DFT-r2SCAN run on interstitial O near the interface of SiO2 on the polar faces of 4H-SiC, 3.9 Å into the amorphous SiO2 from interface 2, the C face, (000-1), of 4H-SiC against SiO2, bonded to 2 Si at charge 0, bonded to 2 Si at charge -2, Fermi level at the VBM of 4H-SiC, against O2 molecules (remark: one site in one model; its rebonding leaves an atom further out short of a bond; the defect moves or rebonds away from this site; not checked against measurements) finished: formation energy for a defect charge of 0 = 1.41 eV, formation energy for a defect charge of -1 = 1.38 eV
rev-vdW-DF2 run on (OH + H)/GaAs(110) at full coverage (one OH atop each surface Ga, one H atop each surface As), band of the bend of OH bonded to Ga (4 modes per cell) at the reacting site before the step O-H* + SiMe3(NMe2) → O-SiMe3* + HNMe2, supercell cross-section 1.4 nm² (remark: not checked against measurements) finished: absolute IR intensity A per cell (E-field perpendicular to the surface) = 61 km/mol
r2SCAN+rVV10 run on 2×1-reconstructed (100) face of silicon with one hydrogen atom chemisorbed on every dimer atom, gain peak (mostly the O-C stretch of CH3 bonded to O) in the infrared difference spectrum (after less before, reacting groups only, field normal to the surface, 20 cm-1 line width) of the step Si-H* + Hf(OMe)4 → Si-Hf(OMe)3* + MeOH, supercell cross-section 1.2 nm² (remark: the product may have lower forms) finished: harmonic wavenumber = 1223 cm^-1
r2SCAN with semicore states run on amorphous ternary oxide containing indium and zinc in a mole ratio of 5 to 1, O atom (bonded to 2 In and 1 Zn at 1.93 to 2.13 Å), defect-free, melt-quenched sample 5 (remark: such values missed their lab check; a learned potential made the glass) finished: ¹⁷O NMR quadrupolar coupling parameter C_Q = 5.17 MHz
DFT-r2SCAN run on 4H-carborundum [P63mc], Sc–Be complex (Sc_Si–Be_Si), 4H polytype, charge -1, on the Si site with 4 C at 1.88 to 1.89 Å, atom: C with 1 Be at 1.77 Å, 2 Si at 1.87 to 1.88 Å and 1 Sc at 2.21 Å, 1.8 Å from the defect (remark: HSE06 may give another structure) finished: ground-state partial charge on carbon from Bader analysis = -2.17 e, defect-induced change in the Bader charge on carbon = 0.56 e
DFT-HSE06 run on ferroelectric orthorhombic hafnium dioxide, Ta–La complex (Ta_Hf–La_Hf), charge -3, spin 1/2, about C1 symmetry, nucleus: O with 1 Ta at 2.00 Å, 1 Hf at 2.04 Å and 1 La at 2.45 Å, 2.0 Å from the atom with the most spin (remark: the electron may be partly the host's own) finished: ¹⁷O A-tensor eigenvalue of smallest magnitude = 4.84 MHz, ¹⁷O principal hyperfine coupling constant (middle by magnitude) = 6.17 MHz, ¹⁷O HFC principal value A_ii (greatest in magnitude) = -14.7 MHz, core correction A_1c to the ¹⁷O Fermi-contact hyperfine coupling = 4.14 MHz
DFT-HSE06 run on alpha-Al2O3 [R-3c], C on Al's site next to Ge on Al's site, charge +1, spin 1/2, about C3 symmetry, nucleus: Al with 6 O at 1.84 to 1.97 Å, 2.84 Å from the atom with the most spin, mean of 3 alike (remark: the isotropic part lacks core polarization) finished: smallest-magnitude principal value of the ²⁷Al hyperfine tensor = 1.44 MHz, aluminum-27 A-tensor principal value ranked second by magnitude = 1.52 MHz, ²⁷Al principal hyperfine constant A_ii (largest in magnitude) = 4.36 MHz
HISS run on zincblende cadmium(II) telluride [F-43m], Pb replacing Cd, μ_tot(q = +2) = 0 μB, μ_tot(q = +1) = 1 μB (remark: such barriers missed their lab check, and real ones can be far lower) finished: Marcus barrier for electron capture in charge state +2 = 1.42 eV, height of the crossing point above the initial-state minimum in the configuration coordinate diagram, hole capture at q = +1 = 0.01 eV, E_b (Marcus), hole capture, q = +1 = 0.01 eV
PBEsol (partly with r2SCAN force constants) + T-matrix and Boltzmann transport run on corundum-type gallia, interstitial F, direction-averaged, q = -1, n_def = 1e20 cm⁻³, carrier-phonon scattering not included (remark: the same calculation in r2SCAN missed its lab check on dopants that give free carriers; the defect's scattering is probably a little low) finished: k_L (T = 300 K, boundary scattering length 20 nm) = 5.35 W/m·K, k_L (T = 300 K, boundary scattering length 100 nm) = 8.16 W/m·K, k_L (T = 300 K, boundary scattering length 1000 nm) = 12.0 W/m·K
DFT-r2SCAN run on amorphous ternary oxide containing gallium and zinc in a mole ratio of 2 to 1, O atom (neighbours Ga at 1.81 Å (which has 4 O), Ga at 1.84 Å (5 O), Zn at 2.06 Å (4 O); 3.53 Å from the defect) at an O vacancy (charge 0; the missing O was bonded to 2 Ga and 1 Zn; nearest metals Ga at 1.4 Å, Ga at 1.6 Å, Zn at 2.4 Å, Ga at 3.1 Å and Ga at 3.3 Å) (remark: such values missed their lab check; a learned potential made the glass) finished: ¹⁷O NMR quadrupolar coupling parameter C_Q = -4.67 MHz, electric-field-gradient (EFG) asymmetry η = 0.81
r2SCAN+rVV10 run on vacuum-separated HfO2 (001) slab containing 6 cation layers and constructed from the monoclinic structure (space group P21/c), 2×1 cell, bare, 1 Ca_Hf + 1 V_O per 53 Å² cell, dopants in the second cation layer (remark: not checked against measurements; includes a lasting rearrangement of the host; includes a move of the O vacancy to the surface; the k-mesh can miss a band edge) finished: ionization energy (IE) on the side nearer the dopant atoms = 7.19 eV, ionization potential on the side away from the dopants = 7.42 eV, depth of the conduction band minimum below the vacuum level of the face near the dopants = 3.01 eV, far-side electron affinity = 3.24 eV, computed band gap (counting any surface states) = 4.18 eV
r2SCAN+rVV10 run on fluorinated TiO2(anatase)(001), 4.7 nm⁻² terminal F, loaded with 3.1 nm⁻² HF, removal of one surface atom as TiF4(g), 1.28 nm^2 surface supercell (remark: not checked against measurements; a rebuilt layer, which a real surface needn't reach; an upper bound) finished: removal energy at the easiest site found, with any ligands taken from the surface = 3.47 eV
r2SCAN+rVV10 run on clean cation-polar (A) GaAs(111)-2×2 surface, neutral S atom on As's site, periodic surface cell, 1.66 nm² finished: mean length of the S atom's bonds to the host (in the second atomic layer (a threefold site)) = 2.36 Å, average sulfur–host bond distance in the fourth atomic layer = 2.47 angstrom, mean distance from sulfur in the sixth atomic layer to its bonded host neighbours = 2.46 angstrom
LAK with a full core hole on r2SCAN geometries run on amorphous ternary oxide containing gallium and zinc in a mole ratio of 1 to 1, O atom (neighbours Ga at 1.90 Å (which has 4 O), Zn at 2.01 Å (4 O), Zn at 2.06 Å (4 O), Zn at 2.12 Å (4 O)), quenched structure 8, no defects, broadening of 1 eV, energy axis shifted so the ZnO peak matches experiment (remark: such values missed their lab check; a learned potential made the glass) finished: O K-edge absorption onset at a cross section of 0.25 Mb = 532.58 eV, intensity-weighted mean energy of the O K-edge absorption (528–548 eV) = 538.41 eV, E_peak (O K-edge XAS, peak 1 of 2) = 534.6 eV, position of the 2nd of 2 oxygen K-edge absorption peaks = 538.2 eV
HSE06 ΔSCF run on non-crystalline Al2O3 layer over a non-crystalline SiO2 underlayer, O atom (bonded to 3 Al at 1.75 to 2.00 Å; 2.4 Å from the defect's centre; 3.0 Å into the amorphous Al2O3 from the interface) at an O vacancy with added 2 H (charge +4; 1.4 Å into the amorphous Al2O3 from the interface) in a stack (remark: atoms' shifts narrowly missed their lab check; one small model of the interface; includes a wider rearrangement of the stack; an unsure alignment; the passivant doesn't stay bonded at the defect) finished: O 1s chemical shift from the average binding energy in the bulk-like region of the amorphous Al2O3 in the absence of the defect = 1.78 eV
DFT-HSE06 run on interstitial N near the interface of SiO2 on Si3N4, 3.1 Å into the amorphous Si3N4 from interface 1, bonded to 1 N + 2 Si at charge +1, bonded to 3 Si at charge -3 (remark: one site in one model; this method missed its lab check) finished: U_eff (q = 0) = 0.71 eV, U_eff (q = -1) = 1.80 eV, U_eff (q = -2) = -0.27 eV